First-principles data

Ni₁₃Fe₃ in No. 229 by r²SCAN+DMFT at 600 K with a fixed double counting, paramagnetic, with an assumed rate for phonons → ρ(T = 600 K) calculated within DMFT 69 μΩ·cm
copper metavanadate in No. 2 by HSE (remark: relaxed again to a volume 8% larger than its try's) → integrated molar absorption coefficient of the strongest IR line at the HSE06 level 2847 km/mol per formula unit, volume-normalized sum of all IR mode intensities calculated with HSE06 84.02 km/mol per Å³, fraction of the total IR intensity in the strongest line (HSE06) 29 %, highest Γ-point phonon frequency without LO–TO splitting (HSE06) 1041 cm-1
AlCo₆Fe₅ in No. 164 by r²SCAN → elastic shear modulus 123 GPa, E 305 GPa
MgAs₂O₆ in No. 162 by r²SCAN → calculated density 5.01 g/cm³, decomposition energy (negative if stable) -49 meV atom⁻¹, E_coh 4.49 eV/atom